Calculated properties

1. SiH(CH₃)₃ on O-precovered Ru(0001) (9.8 O/nm²), cell cross-section 1.02 nm^2: rev-vdW-DF2 nearest-neighbour H_ads–Ru_surf distance 1.75 Å, r(C–Si) within the adsorbate 1.86 Å, r(Si–H) within the adsorbate 1.59 Å
2. OH-terminated amorphous HfO₂ (6.7 OH nm⁻²), N atom (bonded to 2 C and Si, and to Hf of the surface) of intact adsorbed SiH3(NMe2), adsorbed at an areal density of 0.84/nm²: r²SCAN ΔSCF on r²SCAN+rVV10 geometries (remark: not checked against measurements; one small patch, and a learned potential made the glass) core-level N 1s binding-energy shift (relative to N bonded to 2 C and Si in gaseous SiH3(NMe2)) -0.46 eV, initial-state part of the N 1s shift (relative to N bonded to 2 C and Si in gaseous SiH3(NMe2)) 1.01 eV, final-state (screening) part of the N 1s shift (relative to N bonded to 2 C and Si in gaseous SiH3(NMe2)) -1.47 eV
3. one P atom on free-standing monolayer h-BN with a single B vacancy whose 3 rim atoms are replaced by O: r²SCAN+rVV10 (remark: bonds of the sheet break open; the atom probably desorbs more easily than it passes; assumes that the spin changes freely) ZPE correction to the penetration barrier, from the adsorbed state 0.05 eV
4. reaction Rh(EtCp)* → Rh* + (EtCp)* on Rh(100): harmonic transition-state theory on optB88-vdW//rev-vdW-DF2 (remark: the same calculation in rev-vdW-DF2 missed its lab check on barriers; DFT didn't follow the whole path) log10(kf/s⁻¹) at 200 °C 1.8, log10(kf/s⁻¹) at 300 °C 3.6, log10(kf/s⁻¹) at 400 °C 4.9, lg(k_rev/s⁻¹) at 300 °C, site-normalised, unit coverages 1.3
5. yttrium-doped cubic SrTiO₃ (space group Pm-3m), 3.7% Sr-site substitution, 6.2×10²⁰ cm⁻³, without spin-orbit coupling, periodic arrangement of neutral dopant atoms, undoped bulk r2SCAN cell dimensions: LAK on r²SCAN geometries (remark: not checked against measurements; forms that distort the whole host were lower) EF relative to the CB edge (undoped host, equal number of excess electrons, jellium countercharge) 0.109 eV
6. periclase (MgO), N-Ti pair (N(O)–Ti(Mg)), charge +2, spin 1/2, about C2v symmetry, nucleus: Mg with 5 O at 2.06 to 2.10 Å and 1 N at 2.25 Å, 2.25 Å from the atom with the most spin: HSE06 (remark: the isotropic part lacks core polarization) ²⁵Mg A-tensor eigenvalue closest to zero 1.46 MHz, ²⁵Mg A-tensor eigenvalue ranked second by absolute value 1.98 MHz, ²⁵Mg HFC principal component Aii (largest in magnitude) 2.02 MHz
7. zincblende BeO with 33.3% Mg cation substitution, cell and ions relaxed to zero stress, single Be₃₂Mg₁₆O₄₈ SQS cell: LDA (remark: the same calculation in HSE06 missed its lab check) calculated electronic band gap (counting any defect levels) 5.3 eV
8. a-In–Ga–Zn–O with cation ratio In:Ga:Zn = 5:1:6, O atom (bonded to 1 In and 2 Ga; 3.71 Å from the defect) at interstitial H (charge +1; as a hydroxyl; nearest metals Zn at 2.4 Å, Zn at 2.4 Å, In at 2.6 Å, Ga at 2.7 Å and In at 2.9 Å): r2SCAN (remark: such values missed their lab check; a learned potential made the glass) C_Q(¹⁷O) 4.40 MHz, EFG tensor asymmetry 0.37
9. Ce-doped polar orthorhombic HfO₂ (Pca2₁) with Ce on 12.5% of cation sites, εxx = εyy = -2% referred to the polar phase's (111) plane, this phase's own lowest-energy orientation, one SQS realization, Hf₂₈Ce₄O₆₄: PBEsol (remark: not checked against measurements) minimum pseudocubic lattice parameter 5.050 Å, intermediate axis length of the pseudocubic unit cell 5.076 Å, largest pseudocubic lattice parameter 5.216 Å
10. a Si dangling bond (backed by three C) near the interface of SiO2 on 4H-SiC(1-100), 0.2 Å into the 4H-SiC from interface 1, total charge 0, reaction: Si• + HF → Si-F + H: HISS (remark: one path at one site in one model; the released atom ends up bonded, not free; the products have a lower arrangement; not checked against measurements) final-state energy, EFS, with the bare neutral dangling bond and HF in the gas phase as the energy zero -0.18 eV
11. CO2 adsorbed on α-cristobalite SiO2(101) with 4.9 F per nm², coverage 0.61 per nm², intact: r²SCAN+rVV10 slab deformation energy 0.01 eV, energy cost of distorting the adsorbate from its free geometry to its adsorbed geometry 0.00 eV, interaction energy between the deformed adsorbate and the deformed surface -0.25 eV, nonlocal dispersion contribution to the adsorption energy -0.12 eV, ΔZPVE upon adsorption 0.01 eV, harmonic wavenumber of the highest-frequency adsorbate mode 2410 cm⁻¹
12. TiN(111), with a full layer of NH in the places of the next N, band of the N-H stretch of NH bonded to three Ti (7 modes per cell) at the reacting site before the step N-H* + MoO2Cl2 → N-MoO2Cl* + HCl, 0.9 nm² cell: r²SCAN+rVV10 (remark: such values missed their lab check in r2SCAN+rVV10; an idealized termination) intensity-weighted centroid of the harmonic frequencies 3487 cm⁻¹, ν_anh (Morse estimate) 3319 cm⁻¹, harmonic band position after H → D exchange 2550 cm⁻¹